{"compound": "B1 TaC", "method": "HSE06", "remark": "not checked against measurements", "ρ₀λ product (constant mean free path approximation) [×10⁻¹⁶ Ω m²]": 7.00}
{"compound": "CuZrSiAs", "space_group": "P4/nmm", "system": "r2SCAN structure", "method": "r2SCAN + SOC", "resistivity–mean free path product for transport along a, constant-λ approximation [×10⁻¹⁶ Ω m²]": 25.0, "resistivity–mean free path product for transport along c, constant-λ approximation [×10⁻¹⁶ Ω m²]": 63.5, "ρλ product (constant mean free path, from the direction-averaged conductivity) [×10⁻¹⁶ Ω m²]": 31.4}
{"compound": "Pd2CaP2", "space_group": "I4/mmm", "method": "r2SCAN + SOC", "remark": "not checked against measurements", "resistivity–mean free path product for transport along a, constant-λ approximation [×10⁻¹⁶ Ω m²]": 16.3, "resistivity–mean free path product for transport along c, constant-λ approximation [×10⁻¹⁶ Ω m²]": 9.68, "orientation-averaged ρ₀λ figure of merit in the constant-mean-free-path approximation [×10⁻¹⁶ Ω m²]": 13.3}
{"compound": "BaGa4", "space_group": "I4/mmm", "system": "r2SCAN structure", "method": "r²SCAN", "resistivity–mean free path product for transport along a, constant-λ approximation [×10⁻¹⁶ Ω m²]": 17.2, "resistivity–mean free path product for transport along c, constant-λ approximation [×10⁻¹⁶ Ω m²]": 33.1, "ρλ product (constant mean free path, from the direction-averaged conductivity) [×10⁻¹⁶ Ω m²]": 20.5}
{"compound": "C15 Ir2Y", "system": "r2SCAN structure", "method": "r²SCAN", "ρ₀λ product (constant mean free path approximation) [×10⁻¹⁶ Ω m²]": 24.9}
{"compound": "GaCu2Sr", "space_group": "R-3m", "method": "HSE06", "remark": "not checked against measurements", "resistivity–mean free path product for transport along a, constant-λ approximation [×10⁻¹⁶ Ω m²]": 8.85, "resistivity–mean free path product for transport along c, constant-λ approximation [×10⁻¹⁶ Ω m²]": 42.7, "orientation-averaged ρ₀λ figure of merit in the constant-mean-free-path approximation [×10⁻¹⁶ Ω m²]": 12.0}
{"compound": "Pd3La7", "space_group": "P63mc", "system": "r2SCAN structure", "method": "r2SCAN + SOC", "resistivity–mean free path product for transport along a, constant-λ approximation [×10⁻¹⁶ Ω m²]": 40.7, "resistivity–mean free path product for transport along c, constant-λ approximation [×10⁻¹⁶ Ω m²]": 23.0, "ρλ product (constant mean free path, from the direction-averaged conductivity) [×10⁻¹⁶ Ω m²]": 32.4}
{"compound": "Chevrel-phase Mo6SnS8", "system": "r2SCAN structure", "method": "r²SCAN", "resistivity–mean free path product for transport along a, constant-λ approximation [×10⁻¹⁶ Ω m²]": 34.5, "resistivity–mean free path product for transport along c, constant-λ approximation [×10⁻¹⁶ Ω m²]": 25.6, "ρλ product (constant mean free path, from the direction-averaged conductivity) [×10⁻¹⁶ Ω m²]": 30.9}
{"compound": "Y3PbC", "space_group": "Pm-3m", "system": "r2SCAN structure", "method": "r²SCAN", "ρ₀λ product (constant mean free path approximation) [×10⁻¹⁶ Ω m²]": 21.9}
{"compound": "In2Ca", "space_group": "P63/mmc", "system": "r2SCAN structure", "method": "r²SCAN", "resistivity–mean free path product for transport along a, constant-λ approximation [×10⁻¹⁶ Ω m²]": 61.4, "resistivity–mean free path product for transport along c, constant-λ approximation [×10⁻¹⁶ Ω m²]": 133, "ρλ product (constant mean free path, from the direction-averaged conductivity) [×10⁻¹⁶ Ω m²]": 74.8}
{"compound": "Pd2As", "space_group": "Cmc21", "system": "r2SCAN structure, axes a < c < b", "method": "HSE06", "resistivity–mean free path product for transport along a, constant-λ approximation [×10⁻¹⁶ Ω m²]": 27.8, "ρλ along the b axis at constant λ [×10⁻¹⁶ Ω m²]": 26.2, "resistivity–mean free path product for transport along c, constant-λ approximation [×10⁻¹⁶ Ω m²]": 28.7, "ρλ product (constant mean free path, from the direction-averaged conductivity) [×10⁻¹⁶ Ω m²]": 27.5}
{"compound": "InPtLa", "space_group": "P-62m", "system": "r2SCAN structure", "method": "LAK", "resistivity–mean free path product for transport along a, constant-λ approximation [×10⁻¹⁶ Ω m²]": 24.7, "resistivity–mean free path product for transport along c, constant-λ approximation [×10⁻¹⁶ Ω m²]": 12.9, "ρλ product (constant mean free path, from the direction-averaged conductivity) [×10⁻¹⁶ Ω m²]": 18.9}
{"compound": "Ag3Pt", "space_group": "Pm-3m", "method": "LAK", "remark": "not checked against measurements", "ρ₀λ product (constant mean free path approximation) [×10⁻¹⁶ Ω m²]": 10.7}
{"compound": "TlLi2", "space_group": "Cmcm", "system": "r2SCAN structure, axes a < c < b", "method": "LAK", "resistivity–mean free path product for transport along a, constant-λ approximation [×10⁻¹⁶ Ω m²]": 14.8, "ρλ along the b axis at constant λ [×10⁻¹⁶ Ω m²]": 19.1, "resistivity–mean free path product for transport along c, constant-λ approximation [×10⁻¹⁶ Ω m²]": 11.3, "ρλ product (constant mean free path, from the direction-averaged conductivity) [×10⁻¹⁶ Ω m²]": 14.4}
{"compound": "Ga4Ni4Ca3", "space_group": "I-43m", "system": "r2SCAN structure", "method": "HSE06", "ρ₀λ product (constant mean free path approximation) [×10⁻¹⁶ Ω m²]": 22.9}
{"compound": "D0a Ni3Mo", "system": "with the a axis shorter than b", "method": "r2SCAN + SOC", "remark": "not checked against measurements", "resistivity–mean free path product for transport along a, constant-λ approximation [×10⁻¹⁶ Ω m²]": 21.0, "ρλ along the b axis at constant λ [×10⁻¹⁶ Ω m²]": 4.92, "resistivity–mean free path product for transport along c, constant-λ approximation [×10⁻¹⁶ Ω m²]": 29.0, "orientation-averaged ρ₀λ figure of merit in the constant-mean-free-path approximation [×10⁻¹⁶ Ω m²]": 10.5}
{"compound": "GaPdLi2", "space_group": "F-43m", "method": "HSE06", "remark": "not checked against measurements", "ρ₀λ product (constant mean free path approximation) [×10⁻¹⁶ Ω m²]": 8.19}
{"compound": "MoZrGe", "space_group": "Pnma", "system": "r2SCAN structure, axes b < a < c", "method": "LAK", "resistivity–mean free path product for transport along a, constant-λ approximation [×10⁻¹⁶ Ω m²]": 19.3, "ρλ along the b axis at constant λ [×10⁻¹⁶ Ω m²]": 32.4, "resistivity–mean free path product for transport along c, constant-λ approximation [×10⁻¹⁶ Ω m²]": 22.3, "ρλ product (constant mean free path, from the direction-averaged conductivity) [×10⁻¹⁶ Ω m²]": 23.5}
{"compound": "C15 ZrMo2", "space_group": "Fd-3m", "method": "LAK", "remark": "not checked against measurements", "ρ₀λ product (constant mean free path approximation) [×10⁻¹⁶ Ω m²]": 12.3}
{"compound": "Y2Al3Si2", "space_group": "C2/m", "system": "r2SCAN structure, axes b < c < a", "method": "LAK", "ρλ product (constant mean free path, from the direction-averaged conductivity) [×10⁻¹⁶ Ω m²]": 19.7}
{"compound": "CuAu-type InMg", "method": "r²SCAN", "remark": "not checked against measurements", "resistivity–mean free path product for transport along a, constant-λ approximation [×10⁻¹⁶ Ω m²]": 7.77, "resistivity–mean free path product for transport along c, constant-λ approximation [×10⁻¹⁶ Ω m²]": 8.74, "orientation-averaged ρ₀λ figure of merit in the constant-mean-free-path approximation [×10⁻¹⁶ Ω m²]": 8.07}
{"compound": "B31 RhGe", "system": "r2SCAN structure, axes b < a < c", "method": "HSE06", "resistivity–mean free path product for transport along a, constant-λ approximation [×10⁻¹⁶ Ω m²]": 34.3, "ρλ along the b axis at constant λ [×10⁻¹⁶ Ω m²]": 7.68, "resistivity–mean free path product for transport along c, constant-λ approximation [×10⁻¹⁶ Ω m²]": 18.4, "ρλ product (constant mean free path, from the direction-averaged conductivity) [×10⁻¹⁶ Ω m²]": 14.0}
{"compound": "fcc Ir", "space_group": "Fm-3m", "method": "r2SCAN + SOC", "remark": "not checked against measurements", "ρ₀λ product (constant mean free path approximation) [×10⁻¹⁶ Ω m²]": 3.95}
{"compound": "Zn7Mo", "space_group": "Fm-3m", "system": "r2SCAN structure", "method": "HSE06", "ρ₀λ product (constant mean free path approximation) [×10⁻¹⁶ Ω m²]": 16.3}